Calculated properties

Calculations on interstitial O in monoclinic HfO2 (P21/c) (net spin 1 μB at charge +1 and 0 μB at charge 0) with hybrid DFT (HSE06) (remark: one vibration describes it poorly; such values missed their lab check) yield a ħΩ (charge +1, +1/0 configuration coordinate) of 24 meV, a Huang–Rhys factor on the q = 0 potential energy surface, starting from the q = +1 structure of 54, a ħΩ (charge 0, +1/0 configuration coordinate) of 30 meV and a full width at half maximum of the emission band at 0 K for electron capture at charge +1 of 0.42 eV.
Calculations on Ga on Si's site in beta-Si3N4 (P63/m) (net spin 1 μB at charge 0 and 0 μB at charge -1) with DFT (r2SCAN) (remark: such values missed their lab check) yield a ħΩ (charge 0, 0/-1 configuration coordinate) of 39 meV, a Franck–Condon energy EFC in final charge state -1, from the ground-state geometry of initial charge state 0 of 0.56 eV, a Huang–Rhys factor on the q = -1 potential energy surface, starting from the q = 0 structure of 7.1, a ħΩ (charge -1, 0/-1 configuration coordinate) of 63 meV and a full width at half maximum of the emission band at 0 K for electron capture at charge 0 of 0.58 eV.
Calculations on a Be-for-Si substitution in α-quartz silica (overall spin moment 1 μB when the defect charge is +1, 0 μB when it is 0) with hybrid DFT (HSE06) (remark: the same atoms are lower as another defect; the spin is unsure; such values missed their lab check) yield a ħΩ (charge +1, +1/0 configuration coordinate) of 30 meV, a Franck–Condon energy EFC in final charge state 0, from the ground-state geometry of initial charge state +1 of 1.39 eV, a Huang–Rhys factor on the q = 0 potential energy surface, starting from the q = +1 structure of 35, a ħΩ (charge 0, +1/0 configuration coordinate) of 32 meV and a full width at half maximum of the emission band at 0 K for electron capture at charge +1 of 0.66 eV.
Calculations on a Li-for-Zn substitution in B4 zinc oxide (overall spin moment 1 μB when the defect charge is 0, 0 μB when it is -1) with hybrid DFT (HSE06) (remark: this level is far from its measurements; such values missed their lab check) yield a ħΩ (charge 0, 0/-1 configuration coordinate) of 20 meV, a Franck–Condon energy EFC in final charge state -1, from the ground-state geometry of initial charge state 0 of 0.96 eV, a Huang–Rhys factor on the q = -1 potential energy surface, starting from the q = 0 structure of 24, a ħΩ (charge -1, 0/-1 configuration coordinate) of 35 meV and a full width at half maximum of the emission band at 0 K for electron capture at charge 0 of 0.49 eV.
With DFT (r2SCAN), we obtain for Zn on In's site in InGaZnO4 (P2/m) (with its cations ordered, on the In site with 6 O neighbours at a mean 2.19 Å, net spin 1 μB at charge 0 and 0 μB at charge -1, in a metastable form at charge -1) (remark: such values missed their lab check) a ħΩ (charge 0, 0/-1 configuration coordinate) of 32 meV, a Franck–Condon energy EFC in final charge state -1, from the ground-state geometry of initial charge state 0 of 0.44 eV, a Huang–Rhys factor on the q = -1 potential energy surface, starting from the q = 0 structure of 8.0, a ħΩ (charge -1, 0/-1 configuration coordinate) of 42 meV and a full width at half maximum of the emission band at 0 K for electron capture at charge 0 of 0.40 eV.